First-principles data

crystal, space group, system, functional, remark, result
4H-silicon carbide, P6_3mc, "W_i, μ_tot(q = +1) = 1 μB, μ_tot(q = 0) = 0 μB", DD-r2SCAN, such values missed their lab check, vertical emission energy if radiative (electron capture at charge +1) 0.93 eV; vertical photoionization energy (electron release from charge 0) 1.81 eV; vertical emission energy if radiative (hole capture at charge 0) 1.69 eV; vertical photoionization energy (hole release from charge +1) 2.57 eV
diamond cubic silicon, Fd-3m, "nearest-neighbor V_Si–Cl_i pair, μ_tot(q = +1) = 0 μB, μ_tot(q = 0) = 1 μB", DD-r2SCAN, may be a broken-symmetry spin state; such values missed their lab check, vertical emission energy if radiative (electron capture at charge +1) 0.35 eV; vertical photoionization energy (electron release from charge 0) 0.67 eV; vertical emission energy if radiative (hole capture at charge 0) 0.48 eV; vertical photoionization energy (hole release from charge +1) 0.80 eV
baddeleyite-type hafnium oxide, -, "Rh_i, μ_tot(q = +3) = 0 μB, μ_tot(q = +2) = 1 μB", DFT (r2SCAN), a lower electronic state was found; such energies were too low in their lab check, vertical emission energy if radiative (electron capture at charge +3) 1.92 eV
sinoite (disilicon dinitride oxide), -, "Sn_Si, μ_tot(q = 0) = 0 μB, μ_tot(q = -1) = 1 μB", DD-r2SCAN, one charge is never the lowest (negative U); such values missed their lab check, vertical emission energy if radiative (electron capture at charge 0) 0.27 eV; vertical photoionization energy (electron release from charge -1) 3.95 eV; vertical emission energy if radiative (hole capture at charge -1) 4.09 eV; vertical photoionization energy (hole release from charge 0) 7.78 eV
β-silicon nitride, -, "N_Si, total magnetic moment 1 μB for q = 0 and 0 μB for q = -1, metastable configuration at q = -1", DD-r2SCAN, such values missed their lab check, vertical emission energy if radiative (electron capture at charge 0) 3.36 eV; vertical photoionization energy (electron release from charge -1) 4.83 eV; vertical emission energy if radiative (hole capture at charge -1) 2.12 eV; vertical photoionization energy (hole release from charge 0) 3.59 eV
alpha-alumina, -, "P_O, μ_tot(q = +7) = 0 μB, μ_tot(q = +6) = 1 μB", HISS, it has rearranged away from the named sites; one charge is never the lowest (negative U); the same atoms are lower as another defect; an unsure charge correction; such values missed their lab check, vertical emission energy if radiative (electron capture at charge +7) 3.56 eV; vertical photoionization energy (electron release from charge +6) 7.30 eV; vertical emission energy if radiative (hole capture at charge +6) 2.15 eV; vertical photoionization energy (hole release from charge +7) 5.88 eV
monoclinic ZrO2, P21/c, "S on O's site, on the O site with 3 Zr neighbours at a mean 2.09 Å, net spin 0 μB at charge +6 and 1 μB at charge +5, in a metastable form at charge +6", DD-r2SCAN, it has rearranged away from the named sites; one charge is never the lowest (negative U); an unsure charge correction; such values missed their lab check, vertical emission energy if radiative (electron capture at charge +6) 1.19 eV
HZO, Pc, "Y_Hf, μ_tot(q = 0) = 1 μB, μ_tot(q = -1) = 0 μB", HISS, the same atoms are lower as another defect; such values missed their lab check, vertical emission energy if radiative (electron capture at charge 0) 3.99 eV